Calculated properties

1. amorphous In-Ga-Zn oxide (In:Ga:Zn = 3:1:1), O atom (bonded to 2 In and 2 Ga; 3.80 Å from the defect) at an O vacancy holding two H (charge +2; as one H on metal and a hydroxyl; the missing O was bonded to 1 In and 3 Zn; nearest metals In at 2.0 Å, Zn at 2.1 Å, Zn at 2.3 Å, Zn at 2.8 Å and Zn at 3.1 Å): LAK on r²SCAN geometries (remark: such values missed their lab check; a learned potential made the glass) ¹⁷O quadrupolar coupling constant C_Q 3.59 MHz
2. gas-phase protolysis Ir(acac)(CO)2 + H2O2 → Ir(OOH)(CO)2 + Hacac, Hacac: acetylacetone (enol), acac: acetylacetonate: ωB97X-D3(BJ) d(Ir-O) for the reacting bond of reactant 1 2.04 Å, MBO of the reacting Ir–O bond in reactant 1 0.94, q_Hirshfeld(Ir) in the first reactant 0.09 e, r(H-O) for the reacting bond of reactant 2 0.97 Å, MBO(H–O) for the reacting bond in the second reactant 0.98
3. gas-phase reaction BCl2(NEt2) → BHCl2 + EtN=CHMe: PBE0-D3(BJ) (remark: not checked against measurements) enthalpy of reaction at 298 K 220.1 kJ/mol, ΔS_rxn at 298 K and 1 bar 190 J/(mol K)
4. gaseous BMe2(OH2), name: aquadimethylboron: binary-encounter-Bethe (BEB) theory on Hartree-Fock orbitals with an ωB97M-V threshold (remark: not checked against measurements) Maxwellian-averaged ionization rate coefficient at an electron temperature of 2 eV 1.3e-15 m³/s, Maxwellian-averaged ionization rate coefficient at an electron temperature of 3 eV 5.2e-15 m³/s, Maxwellian-averaged ionization rate coefficient at an electron temperature of 5 eV 2.1e-14 m³/s, Maxwellian-averaged ionization rate coefficient at an electron temperature of 10 eV 8.7e-14 m³/s
5. tetragonal GeO₂, vacancy-H pair (V_Ge–Hᵢ), charge -2, spin 1/2, about Cs symmetry, nucleus: H with 1 O at 0.98 Å, part of the defect, 2.95 Å from the atom with the most spin: HSE06 hybrid DFT isotropic ¹H HFCC a_iso 0.02 MHz, ¹H dipolar hyperfine coupling T (A∥ = a_iso + 2T) 2.48 MHz, spin density integrated over the atom's Voronoi cell 0.000 electrons
6. gas-phase reaction BiCl2(OiPr) → BiCl2 + OiPr: ωB97M-V//PBE0-D3(BJ) (remark: not checked against measurements) bond dissociation enthalpy, ΔH_298 256.7 kJ/mol, ΔG_rxn at 298 K and 1 bar 202 kJ/mol, ΔG_rxn at 500 K and 1 bar 162 kJ/mol, ΔG_rxn at 700 K and 1 bar 123 kJ/mol
7. pristine TiN(100), F atom (bonded to Mo; 2.7 Å above the adsorbate-free surface's top heavy atom) of intact adsorbed MoF6, surface concentration Γ = 0.86 nm⁻²: PBEsol ΔSCF on r²SCAN+rVV10 geometries (remark: its lab check passed, but had no case like this) F 1s core-electron binding energy (CEBE) from EF on a scale anchored to one measured line 683.46 eV
8. gas-phase reaction Hf(nPr)4 → HfH(nPr)3 + propene: PBE0-D3(BJ) absolute value of the TS imaginary frequency 82 cm-1, TS C-H bond distance (cleaving bond) 2.073 Å, TS Hf-C bond distance (cleaving bond) 2.550 Å, length of the incipient Hf-H bond at the first-order saddle point 1.870 Å
9. Mo in Im3̄m, copper as a solute on the (110) face, surface: vicinal (5 4 1̄), unreconstructed, step direction: [11̄1], terrace width: 11.5 Å, line density: 1 Cu per 8.1 Å of step, site: step foot, top layer, substituting Mo: DFT (PBEsol) (remark: converged only to about 0.04 eV) work function change relative to the clean surface 0.00 eV
10. gas-phase ion-pair dissociation e⁻ + HfCl₂Br₂ → HfClBr₂⁺ + Cl⁻ + e⁻: ωB97M-V//ωB97X-D3(BJ) (remark: not checked against measurements) Eth (thermochemical, 0 K) 9.29 eV
11. In-Ga-Zn oxide (amorphous, 2:1:1 metal atomic ratio), O atom (bonded to 2 In and 1 Ga; 1.73 Å from the defect) at interstitial H (charge +1; as a hydroxyl; nearest metals Zn at 2.5 Å, In at 2.5 Å, In at 2.6 Å, Ga at 2.7 Å and In at 3.1 Å): HSE06 on r²SCAN geometries (remark: such values missed their lab check; a learned potential made the glass) ¹⁷O quadrupolar coupling constant C_Q 4.70 MHz
12. TiO₂ in the rutile structure with Hf occupying 1 of the Ti sites in 8 formula units, commensurately strained (101) thin film on SnO₂, film space group P1, ideal rutile frame, monodomain, mechanically clamped (constant strain), 0 K: r²SCAN+rVV10 with PBEsol's Born charges and ε∞ (remark: this method missed its lab check; for one orientation of the dopants; the cell is polar, so this may be a frozen ferroelectric's response; undoped rutile TiO2 comes out much too soft) smallest eigenvalue of the static dielectric tensor 80.9, intermediate principal static dielectric constant 116, largest principal component of the total (electronic + ionic) static dielectric tensor 185
13. amorphous Al2O3 on amorphous InGaZnO4, O atom (bonded to 2 Al at 1.76 to 1.84 Å and 1 Zn at 2.03 Å; 0.3 Å into the amorphous Al2O3 from the interface) in a stack: PBEsol ΔSCF on HSE06 geometries (remark: atoms' shifts narrowly missed their lab check; one small model of the interface; the band offset between the layers probably has the wrong sign) O 1s core-level shift with respect to the mean binding energy in the a-InGaZnO₄ interior 0.19 eV, O 1s BE shift due to initial-state effects, relative to the average BE inside the a-InGaZnO₄ layer -0.58 eV, O 1s final-state shift vs. the mean BE inside the a-InGaZnO₄ layer 0.77 eV
14. an isolated pair of neutral Ne and I atoms, lowest electronic state found: scalar-relativistic r²SCAN highest occupied molecular orbital energy at a separation of 1.1 Å -3.86 eV, highest occupied molecular orbital energy at a separation of 1.2 Å -3.84 eV, highest occupied molecular orbital energy at a separation of 1.3 Å -3.86 eV, highest occupied molecular orbital energy at a separation of 1.4 Å -3.95 eV, highest occupied molecular orbital energy at a separation of 1.5 Å -4.17 eV, highest occupied molecular orbital energy at a separation of 1.6 Å -4.53 eV
15. a-Al₂O₃ with a surface OH coverage of 7.2 per nm², full inhibitor layer of iodoethane (bound by EtI + H* → C2H5* + HI), 1.11 nm² supercell, coverage of 4.5 molecules/nm²: optB88-vdW//r²SCAN+rVV10 (remark: r2SCAN+rVV10 missed its lab check on layers' densities and losses; one patch of a glass that a learned potential made; the full layer is unfavourable at 200 °C and 100 Pa; the slab has a lower form) mean energy of reaction per molecule 0.26 eV, reaction energy of putting back the most weakly held molecule 0.29 eV
16. hydroxylated monoclinic HfO₂(001) with a bridging OH coverage of 7.6 per nm², in which 0.9 OH per nm² have been replaced by F, 1.05 nm² slab cell: r²SCAN+rVV10 (remark: from a provisional projection) mean ICOHP of the intact Hf–O back bonds before modification, for surface Hf bonded to 1 F of the added atoms -4.76 eV, ⟨ICOHP⟩ of intact Hf–O backbonds, after modification, surface Hf with 1 added F -4.83 eV